DFT results

At the B2GP-PLYP-D3(BJ)//ωB97X-D3(BJ) level, the gas-phase dissociative electron attachment e⁻ + MgCp2 → MgCp⁻ + Cp (remark: not checked against measurements) shows a thermochemical reaction threshold ΔE(0 K) of 2.55 eV.
According to PBE0-D3(BJ)//ωB97X-D3(BJ), the gas-phase dissociative electron attachment e⁻ + LaCl3(SMe2) → LaCl3⁻ + Me2S (remark: not checked against measurements) has a thermochemical reaction threshold ΔE(0 K) of -0.34 eV.
At the B2GP-PLYP-D3(BJ)//ωB97X-D3(BJ) level, the gas-phase dissociative electron attachment e⁻ + dioxane → C4H7O2 (SMILES [CH]1COCCO1) + H⁻ (parent molecule: 1,4-dioxane) (remark: not checked against measurements) shows a thermochemical reaction threshold ΔE(0 K) of 3.51 eV.
According to CCSD(T)//ωB97X-D3(BJ), dissociative ionization of gaseous GeH2(PH3) into GeH(PH3) + H⁺ + 2 e⁻ by electron impact (remark: not checked against measurements) has a thermochemical reaction threshold ΔE(0 K) of 16.55 eV.
At the r²SCAN-D4//ωB97X-D3(BJ) level, the gas-phase ion-pair formation e⁻ + Hf(OMe) → Hf⁺ + OCH3⁻ + e⁻ (remark: not checked against measurements; an atom's spin-orbit lowering may be too small) shows a thermochemical reaction threshold ΔE(0 K) of 10.28 eV.
According to PBE0-D3(BJ)//ωB97X-D3(BJ), the electron-induced dipolar dissociation of gaseous SnH2Cl2 into Cl⁻ and SnH2Cl⁺ (remark: not checked against measurements) has a thermochemical reaction threshold ΔE(0 K) of 8.18 eV.
According to CCSD(T)//ωB97X-D3(BJ), the gas-phase ion-pair formation e⁻ + SiH(NHtBu) → SiH⁻ + NHtBu⁺ (rearranged) + e⁻ (remark: not checked against measurements) has a thermochemical reaction threshold ΔE(0 K) of 8.14 eV.
According to r²SCAN-D4//ωB97X-D3(BJ), dissociative ionization of gas-phase MoCl3Br by electron impact to give MoCl2Br⁺ + Cl + 2e⁻ (remark: not checked against measurements) has a thermochemical reaction threshold ΔE(0 K) of 12.33 eV.
According to B2GP-PLYP-D3(BJ)//ωB97X-D3(BJ), dissociative ionization of gaseous SnHBr2 into SnHBr + Br⁺ + 2 e⁻ by electron impact (remark: not checked against measurements) has a thermochemical reaction threshold ΔE(0 K) of 13.58 eV.
According to PBE0-D3(BJ)//ωB97X-D3(BJ), the gas-phase dissociative electron attachment e⁻ + GaCl2(Me-amd) → GaCl(Me-amd)⁻ + Cl (Me-amd: N,N'-dimethylacetamidinato) (remark: not checked against measurements) has a thermochemical reaction threshold ΔE(0 K) of 2.75 eV.
At the ωB97M-V//ωB97X-D3(BJ) level, the gas-phase ion-pair formation e⁻ + HfCp2(NH2) → HfCp2⁺ + NH2⁻ + e⁻ (remark: not checked against measurements) shows a thermochemical reaction threshold ΔE(0 K) of 9.19 eV.
At the ωB97M-V//ωB97X-D3(BJ) level, the gas-phase dissociative electron attachment e⁻ + Ge(CH2SiMe3)Cl3 → GeCl3 + CH2SiMe3⁻ (remark: not checked against measurements) shows a thermochemical reaction threshold ΔE(0 K) of 2.56 eV.
According to ωB97M-V//ωB97X-D3(BJ), the gas-phase dissociative ionization e⁻ + Zn(OSiMe3)2 → Zn(OSiMe3) + OSiMe3⁺ (rearranged) + 2 e⁻ (remark: not checked against measurements) has a thermochemical reaction threshold ΔE(0 K) of 10.37 eV.
At the r²SCAN-D4//ωB97X-D3(BJ) level, the gas-phase dissociative electron attachment e⁻ + Rh(EtCp) → Rh⁻ + EtCp (remark: not checked against measurements; an atom's spin-orbit lowering may be too small) shows a thermochemical reaction threshold ΔE(0 K) of 2.04 eV.
According to CCSD(T)//ωB97X-D3(BJ), the gas-phase dissociative ionization e⁻ + HfCl3(NMe2) → HfCl2(NMe2) + Cl⁺ + 2 e⁻ (remark: not checked against measurements) has a thermochemical reaction threshold ΔE(0 K) of 18.17 eV.
At the CCSD(T)//ωB97X-D3(BJ) level, the dissociative attachment process e + PO2F → O + POF⁻ in the gas phase (remark: not checked against measurements) shows a thermochemical reaction threshold ΔE(0 K) of 3.98 eV.